Simulation summary

| Formula | System | Functional | Mean Bader net atomic charge on scandium [e] | Mean Bader net atomic charge on hafnium [e] | Mean Bader net atomic charge on oxygen [e] |
|---|---|---|---|---|---|
| P21/c monoclinic phase of HfO2 with Sc dopants at 6.25% of cation sites and charge-neutralizing O vacancies at 1.56% of sites | film constrained in plane to the (001) net of the polar phase, biaxially strained by -3%, own lowest-energy orientation, alloy modeled by one Hf30Sc2O63 SQS | r2SCAN+rVV10 | 2.10 | 2.71 | -1.35 |